DFT results

According to PBE0-D3(BJ)/SMD//B3LYP-D4, the aqueous cleavage of the Si-O bond of Si(OSiH3)2(CH3)-OSiH3 (a cluster model of a low-k organosilicate) by HO2⁻ (keeping its O-O bond) (3 further explicit waters, etchant at 1 mol/L, associative path) (remark: this method missed its lab check) has a ΔG of the reactant complex vs. separated reactants (25 °C) of 29.2 kJ/mol, an activation free energy from the separated reactants to the first transition state (Si–O bond formation) at 25 °C of 51.8 kJ/mol, a ΔG(INT) vs. separated reactants (adduct, 25 °C) of 30.2 kJ/mol, a ΔG_TS2 relative to the free reactants (Si-O breaking, T = 25 °C) of 61.0 kJ/mol and a Gibbs free energy of the product complex relative to the separated reactants at 25 °C of 20.9 kJ/mol. At the r²SCAN-D4/SMD//B3LYP-D4 level, HF2⁻-mediated Si–N bond breaking in the Si(NH2)F2-N(SiH3)2 cluster model of silicon nitride in water (3 further explicit waters, etchant at 1 mol/L, associative path) (remark: this method missed its lab check) shows a ΔG of the reactant complex vs. separated reactants (25 °C) of 25.1 kJ/mol, an activation free energy from the separated reactants to the first transition state (Si–F bond formation) at 25 °C of 28.1 kJ/mol, a ΔG of the first intermediate (adduct) vs. separated reactants at 25 °C of -13.9 kJ/mol, a TS2 free energy vs. free reactants (2 H transfers, 25 °C) of -9.4 kJ/mol, a G(INT2, adduct) − G(separated reactants) at 25 °C of -37.3 kJ/mol and a free energy of the Si–O bond-forming transition state TS3 relative to the isolated reactants at 25 °C of -14.0 kJ/mol. At the r²SCAN-D4/SMD//B3LYP-D4 level, the wet-chemical oxidation by aqueous HO2⁻ of the Si-Si bond of Si(OH)2-Si on a Si(100)-like edge of a 10-atom Si cage cluster passivated with H (3 further explicit waters, etchant at 1 mol/L, multistep oxidation) (remark: this method missed its lab check) shows a ΔG of the reactant complex vs. separated reactants (25 °C) of -25.2 kJ/mol, an activation free energy from the separated reactants to the first transition state (Si–O bond formation) at 25 °C of 10.5 kJ/mol, a ΔG(INT) vs. separated reactants (adduct, 25 °C) of -3.8 kJ/mol, a ΔG(25 °C) for separated reactants → TS2 (Si–Si and O–O cleavage with Si–O formation and H transfer) of -22.8 kJ/mol and a Gibbs free energy of the product complex relative to the separated reactants at 25 °C of -529.0 kJ/mol. At the PBE0-D3(BJ)/SMD//B3LYP-D4 level, the aqueous cleavage of the Si-C bond of Si(OH)3-CH2SiH3 (a cluster model of SiC or SiCO) by water (3 further explicit waters, in pure water, associative path) (remark: this method missed its lab check) shows a ΔG of the reactant complex vs. separated reactants (25 °C) of 8.1 kJ/mol, a ΔG(INT) vs. separated reactants (adduct, 25 °C) of 105.2 kJ/mol, a free energy of the second transition state (Si–C bond breaking, 2 hydrogen transfers) with respect to the isolated reactants at 25 °C of 175.5 kJ/mol and a Gibbs free energy of the product complex relative to the separated reactants at 25 °C of -65.1 kJ/mol. At the ωB97M-V/SMD//B3LYP-D4 level, the aqueous cleavage of the Si-N bond of Si(NHSiH3)2(OH)-NHSiH3 (a cluster model of silicon nitride) by NH2OH (by its O) (3 further explicit waters, etchant at 1 mol/L, associative path) (remark: this method missed its lab check) shows a ΔG of the reactant complex vs. separated reactants (25 °C) of 17.9 kJ/mol, an activation free energy from the separated reactants to the first transition state (Si–O bond formation) at 25 °C of 56.9 kJ/mol, a ΔG of the first intermediate (adduct) vs. separated reactants at 25 °C of 52.0 kJ/mol, a ΔG of TS2 vs. separated reactants (H transfer, 25 °C) of 65.5 kJ/mol, a G(INT2, adduct) − G(separated reactants) at 25 °C of 30.7 kJ/mol and a Gibbs free energy of the third intermediate (adduct) relative to the separated reactants at 25 °C of 31.3 kJ/mol. At the PBE0-D3(BJ)/SMD//B3LYP-D4 level, the aqueous cleavage of the Si-N bond of SiF3-NH2 (a cluster model of silicon nitride) by HF2⁻ (3 further explicit waters, etchant at 1 mol/L, associative path) (remark: this method missed its lab check) shows a ΔG of the reactant complex vs. separated reactants (25 °C) of 29.1 kJ/mol, a ΔG of the first intermediate (adduct) vs. separated reactants at 25 °C of -18.5 kJ/mol, a TS2 free energy vs. free reactants (2 H transfers, 25 °C) of -12.3 kJ/mol, a G(INT2, adduct) − G(separated reactants) at 25 °C of -41.5 kJ/mol, a free energy of the Si–O bond-forming transition state TS3 relative to the isolated reactants at 25 °C of -27.7 kJ/mol and a Gibbs free energy of the third intermediate (adduct) relative to the separated reactants at 25 °C of -70.4 kJ/mol. According to ωB97M-V/C-PCM//B3LYP-D4, Si-F bond scission by H3PO4 in the halogen-etched Si model cluster Si(SiH3)3-F in water (3 further explicit waters, etchant at 1 mol/L, associative path) (remark: this method missed its lab check) has a ΔG of the reactant complex vs. separated reactants (25 °C) of 19.4 kJ/mol, a ΔG(INT) vs. separated reactants (adduct, 25 °C) of 52.9 kJ/mol, a free energy of the second transition state (Si–F bond breaking and hydrogen transfer) with respect to the isolated reactants at 25 °C of 65.5 kJ/mol and a Gibbs free energy of the product complex relative to the separated reactants at 25 °C of 30.2 kJ/mol. At the LC-ωPBE-D3(BJ)/SMD//B3LYP-D4 level, H2O2-mediated Hf–O bond scission in the HfO2 model cluster Hf(OH)3-OHf(OH)3 in water without cleavage of the etchant's O–O bond (3 further explicit waters, etchant at 1 mol/L, a path on which the metal first binds the new group) (remark: this method missed its lab check; includes the metal's uptake of water; the metal may hold too few waters; forms with a further bridge, which can be much lower, were left out) shows a ΔG of the reactant complex vs. separated reactants (25 °C) of -51.2 kJ/mol, an activation free energy from the separated reactants to the first transition state (Hf–O bond formation) at 25 °C of -40.2 kJ/mol, a Gibbs free energy of the first intermediate (bond intact, new non-water ligand on the metal) relative to the separated reactants at 25 °C of -73.0 kJ/mol, a ΔG of TS2 vs. separated reactants (H transfer, 25 °C) of -74.5 kJ/mol, a Gibbs free energy of the second intermediate (bond intact, new non-water ligand on the metal) relative to the separated reactants at 25 °C of -79.0 kJ/mol and a TS3 free energy relative to infinitely separated reactants (Hf–O bond-forming step with 2 H transfers, T = 25 °C) of -58.4 kJ/mol. At the r²SCAN-D4/SMD//B3LYP-D4 level, the aqueous cleavage of the Hf-O bond of Hf(OH)3-OY(OH)2(H2O) (a cluster model of doped or mixed HfO2) by OH⁻ (3 further explicit waters, etchant at 1 mol/L, hydrolysis) (remark: this method missed its lab check; includes the metal's uptake of water; the metal may hold too few waters; forms with a further bridge, which can be much lower, were left out) shows a ΔG of the reactant complex vs. separated reactants (25 °C) of -117.8 kJ/mol, a Gibbs free energy of activation for Hf–O bond cleavage at 25 °C relative to the separated reactants of -61.8 kJ/mol and a Gibbs free energy of the product complex relative to the separated reactants at 25 °C of -70.1 kJ/mol. At the ωB97M-V/SMD//B3LYP-D4 level, acid hydrolysis of the Ga–N bond in the GaN cluster model Ga(OH)2(H2O)-NH2 by aqueous H3O⁺ (3 further explicit waters, etchant at 1 mol/L, hydrolysis) (remark: this method missed its lab check; includes the metal's uptake of water; the metal may hold too few waters) shows a ΔG of the reactant complex vs. separated reactants (25 °C) of -1.2 kJ/mol, a Gibbs energy of the transition state relative to the separated reactants (Ga-N breaks and H transfer, 25 °C) of 40.4 kJ/mol and a Gibbs free energy of the product complex relative to the separated reactants at 25 °C of -5.8 kJ/mol. At the LC-ωPBE-D3(BJ)/SMD//B3LYP-D4 level, the aqueous cleavage of the Ge-H bond of Ge(SiH3)(OH)2-H (a cluster model of SiGe) by F⁻ (3 further explicit waters, etchant at 1 mol/L, associative path) (remark: this method missed its lab check) shows a ΔG of the reactant complex vs. separated reactants (25 °C) of 29.9 kJ/mol, an activation free energy from the separated reactants to the first transition state (Ge–F bond formation) at 25 °C of 49.5 kJ/mol, a ΔG of the first intermediate (adduct) vs. separated reactants at 25 °C of 45.9 kJ/mol, a ΔG(separated reactants → Int2) at 25 °C, with the bond cleaved and a new substituent on the central atom of 143.9 kJ/mol and a Gibbs free energy of the product complex relative to the separated reactants at 25 °C of 16.0 kJ/mol. At the ωB97M-V/C-PCM//B3LYP-D4 level, Si-O bond breaking by HF(aq) in a cluster model of HSQ (SiH2(OSiH3)-OSiH3) (3 further explicit waters, etchant at 1 mol/L, associative path) (remark: this method missed its lab check) shows a ΔG of the reactant complex vs. separated reactants (25 °C) of 38.3 kJ/mol, a relative Gibbs free energy of TS1 (Si-F bond forming and 2 H transfers, 25 °C, separated reactants set to zero) of 63.1 kJ/mol, a ΔG(INT) vs. separated reactants (adduct, 25 °C) of 54.8 kJ/mol, a Gibbs free energy ΔG at 25 °C of the second transition state, involving cleavage of the Si–O bond and 2 hydrogen transfers, referenced to infinitely separated reactants of 57.0 kJ/mol and a Gibbs free energy of the product complex relative to the separated reactants at 25 °C of 27.0 kJ/mol. According to LC-ωPBE-D3(BJ)/SMD//B3LYP-D4, the aqueous Al(OH)2(H2O)-NHAl(OH)2(H2O) + HBr reaction (Al–N cleavage, AlN cluster model) (3 further explicit waters, etchant at 1 mol/L, its parts already together, direct path with no adduct) (remark: this method missed its lab check; includes the metal's uptake of water; the metal may hold too few waters; forms with a further bridge, which can be much lower, were left out) has a ΔG of the reactant complex vs. separated reactants (25 °C) of -33.4 kJ/mol, a ΔG_TS vs. isolated reactants (Al–Br formation + Al–N scission, T = 25 °C) of 34.9 kJ/mol and a Gibbs free energy of the product complex relative to the separated reactants at 25 °C of -55.4 kJ/mol. At the ωB97M-V/SMD//B3LYP-D4 level, Si-N bond breaking in silicon nitride (modeled by the cluster Si(NH2)3-N(SiH3)2) by an aqueous etchant of HF plus H3PO4 (3 further explicit waters, etchant at 1 mol/L, its parts already together, associative path) (remark: this method missed its lab check) shows a ΔG of the reactant complex vs. separated reactants (25 °C) of 1.2 kJ/mol, an activation free energy from the separated reactants to the first transition state (Si–F bond formation) at 25 °C of 3.9 kJ/mol, a ΔG of the first intermediate (adduct) vs. separated reactants at 25 °C of -49.0 kJ/mol, a G(INT2, adduct) − G(separated reactants) at 25 °C of -72.6 kJ/mol, a TS3 free energy relative to infinitely separated reactants (Si–O bond-forming step with 2 H transfers, T = 25 °C) of -33.9 kJ/mol and a Gibbs free energy of the third intermediate (adduct) relative to the separated reactants at 25 °C of -134.9 kJ/mol. At the ωB97M-V/C-PCM//B3LYP-D4 level, Si cluster model Si(SiH3)(OH)F-SiH3 undergoing Si-Si oxidation by aqueous peroxyacetic acid (3 further explicit waters, etchant at 1 mol/L, multistep oxidation) (remark: this method missed its lab check) shows a ΔG of the reactant complex vs. separated reactants (25 °C) of 23.3 kJ/mol, a Gibbs free energy of the first transition state (Si-O bond formation and H transfer) relative to the separated reactants at 25 °C of 55.7 kJ/mol, a ΔG(INT) vs. separated reactants (adduct, 25 °C) of 57.9 kJ/mol, a relative free energy ΔG of transition state 2 (Si–O formation with rupture of Si–Si and O–O) at 25 °C with the separated reactants taken as zero of 74.8 kJ/mol and a Gibbs free energy of the product complex relative to the separated reactants at 25 °C of -531.2 kJ/mol. At the r²SCAN-D4/SMD//B3LYP-D4 level, Si-O bond cleavage in SiF3-OB(OH)2 (a borosilicate glass cluster model) by F⁻ in aqueous solution (3 further explicit waters, etchant at 1 mol/L, associative path) (remark: this method missed its lab check) shows a ΔG of the reactant complex vs. separated reactants (25 °C) of 5.3 kJ/mol, a ΔG of the first intermediate (adduct) vs. separated reactants at 25 °C of -41.7 kJ/mol, a Gibbs energy at 25 °C of the second transition state, where the silicon–oxygen bond forms, referenced to infinitely separated reactants of -21.4 kJ/mol, a G(INT2, adduct) − G(separated reactants) at 25 °C of -38.6 kJ/mol, a ΔG(TS3, 3 H transfers) vs. separated reactants at 25 °C of -16.3 kJ/mol and a Gibbs free energy of the third intermediate (adduct) relative to the separated reactants at 25 °C of -27.6 kJ/mol.